First-principles data

[EAM (force field)] (010)-oriented CoAgCu3 surface in Imm2, no. 44, 5.5 Å film: surface energy = 1.53 J/m2
[PBE+D3(BJ)] In2AlGaSe2Te2 in Pm, no. 6: mean spacing of the layers = 8.362 Å